Simulation summary

Crystal	Case	Method	Remark	Result
interstitial H in amorphous In-Zn oxide (In:Zn = 5:1)	mean over samples	HSE06 hybrid DFT	a learned potential made the glass; the activation energy is too high, to judge by measurements	E_m (long-range, from the deepest site), q = +1 1.30 eV
hydrogen interstitial (H_i) in a-InGaZnO4 quenched at a rate of 270 K/ps	168-atom sample no. 7	HSE06 (relaxed in HSE06)	a learned potential made the glass; the activation energy is too high, to judge by measurements	E_m (long-range, from the deepest site), q = +1 1.39 eV
interstitial H in a non-crystalline In-Ga-Zn mixed oxide (In:Ga:Zn = 1:1:2 by moles of metal)	162-atom sample no. 6	HISS	a learned potential made the glass; the activation energy is too high, to judge by measurements	E_m (long-range, from the deepest site), q = +1 1.36 eV
H interstitial in an amorphous In-Ga mixed oxide (In:Ga = 1:2 by moles of metal)	180-atom sample no. 5	HSE06 hybrid DFT	a learned potential made the glass; the activation energy is too high, to judge by measurements	E_m (long-range, from the deepest site), q = +1 1.38 eV
an O vacancy in amorphous In-Ga-Zn oxide (In:Ga:Zn = 3:1:2)	168-atom sample no. 6	HSE06 (relaxed in HSE06)	a learned potential made the glass; not checked against measurements; corrected for the glass's own relaxation; a lower path may be missing	E_m (long-range, from the deepest site), q = +2 1.44 eV
H interstitial in an amorphous In-Zn mixed oxide (In:Zn = 1:5 by moles of metal)	150-atom sample no. 2	HSE06 (relaxed in HSE06)	a learned potential made the glass; the activation energy is too high, to judge by measurements	E_m (long-range, from the deepest site), q = +1 1.30 eV
missing oxygen atom in the amorphous Ga2O3 network	180-atom sample no. 2	HSE06 hybrid DFT	a learned potential made the glass; not checked against measurements	E_m (long-range, from the deepest site), q = +2 1.84 eV
an O vacancy in amorphous In-Ga-Zn oxide (In:Ga:Zn = 4:1:1)	174-atom sample no. 5	HSE06 hybrid DFT	a learned potential made the glass; not checked against measurements; the highest saddle's energy is only estimated; a lower path may be missing	E_m (long-range, from the deepest site), q = +2 1.65 eV
interstitial H in amorphous In-Zn oxide (In:Zn = 1:3)	153-atom sample no. 4	HISS	a learned potential made the glass; the activation energy is too high, to judge by measurements; the highest saddle's energy is only estimated	E_m (long-range, from the deepest site), q = +1 1.24 eV
interstitial H in amorphous In-Ga-Zn oxide (In:Ga:Zn = 2:3:1)	mean over samples	DD-PBE0	a learned potential made the glass; the activation energy is too high, to judge by measurements	E_m (long-range, from the deepest site), q = +1 1.44 eV
H interstitial in an amorphous Ga-Zn mixed oxide (Ga:Zn = 1:1 by moles of metal)	162-atom sample no. 6	DD-PBE0	a learned potential made the glass; the activation energy is too high, to judge by measurements	E_m (long-range, from the deepest site), q = +1 1.39 eV
an O vacancy in amorphous In-Ga oxide (In:Ga = 1:5)	180-atom sample no. 8	HISS	a learned potential made the glass; not checked against measurements	E_m (long-range, from the deepest site), q = +2 1.60 eV
H interstitial in an amorphous In-Ga mixed oxide (In:Ga = 2:1 by moles of metal)	180-atom sample no. 7	HSE06 hybrid DFT	a learned potential made the glass; the activation energy is too high, to judge by measurements	E_m (long-range, from the deepest site), q = +1 1.49 eV
missing oxygen atom in the amorphous In2O3 network	180-atom sample no. 7	r2SCAN meta-GGA	a learned potential made the glass; not checked against measurements; corrected for the glass's own relaxation	E_m (long-range, from the deepest site), q = +2 1.59 eV
O-site vacancy in amorphous quaternary In–Ga–Zn–O, In:Ga:Zn = 3:2:1	174-atom sample no. 6	HISS	a learned potential made the glass; not checked against measurements; the highest saddle's energy is only estimated	E_m (long-range, from the deepest site), q = +2 1.58 eV
interstitial H in a non-crystalline In-Ga-Zn mixed oxide (In:Ga:Zn = 5:1:6 by moles of metal)	162-atom sample no. 6	HSE06 hybrid DFT	a learned potential made the glass; the activation energy is too high, to judge by measurements	E_m (long-range, from the deepest site), q = +1 1.22 eV
O-site vacancy in amorphous quaternary In–Ga–Zn–O, In:Ga:Zn = 3:1:1	168-atom sample no. 4	HSE06 (relaxed in HSE06)	a learned potential made the glass; not checked against measurements	E_m (long-range, from the deepest site), q = +2 1.18 eV
V_O in amorphous Ga-Zn-O (Ga:Zn = 5:1 at. ratio)	mean over samples	HSE06 (relaxed in HSE06)	a learned potential made the glass; not checked against measurements	E_m (long-range, from the deepest site), q = +2 1.66 eV
V_O in amorphous In-Zn-O (In:Zn = 1:1 at. ratio)	162-atom sample no. 2	DD-PBE0	a learned potential made the glass; not checked against measurements	E_m (long-range, from the deepest site), q = +2 1.33 eV
interstitial H in amorphous Ga-Zn oxide (Ga:Zn = 2:1)	168-atom sample no. 3	r2SCAN meta-GGA	a learned potential made the glass; the activation energy is too high, to judge by measurements	E_m (long-range, from the deepest site), q = +1 1.37 eV
H interstitial in an amorphous In-Ga mixed oxide (In:Ga = 1:1 by moles of metal)	180-atom sample no. 8	HSE06 (relaxed in HSE06)	a learned potential made the glass; the activation energy is too high, to judge by measurements	E_m (long-range, from the deepest site), q = +1 1.60 eV
interstitial H in a non-crystalline In-Ga-Zn mixed oxide (In:Ga:Zn = 1:4:1 by moles of metal)	mean over samples	HISS	a learned potential made the glass; the activation energy is too high, to judge by measurements	E_m (long-range, from the deepest site), q = +1 1.59 eV
interstitial H in a non-crystalline In-Ga-Zn mixed oxide (In:Ga:Zn = 1:1:4 by moles of metal)	156-atom sample no. 1	DD-PBE0	a learned potential made the glass; the activation energy is too high, to judge by measurements	E_m (long-range, from the deepest site), q = +1 1.24 eV
V_O in amorphous Ga-Zn-O (Ga:Zn = 1:2 at. ratio)	mean over samples	HSE06 hybrid DFT	a learned potential made the glass; not checked against measurements	E_m (long-range, from the deepest site), q = +2 1.56 eV